Simulation summary

compound	system	functional	remark	computed mean energy of the Sn s level in the gap (above the valence band edge) [eV]	computed bottom of the Sn s level in the gap (above the valence band edge) [eV]	computed top of the Sn s level in the gap (above the valence band edge) [eV]	filling of the Sn s level in the gap [%]	share on Sn of the Sn s level in the gap [%]
Sn-doped InGaZnO₄ (R3m, 25% of Zn sites substituted, 3.1×10²¹ cm⁻³)	layered Ga/Zn ordering, periodically repeated neutral impurities, r2SCAN lattice of the pure host crystal, spin-orbit coupling not included	LAK on r2SCAN geometries	not checked against measurements	2.96	2.44	3.18	100	31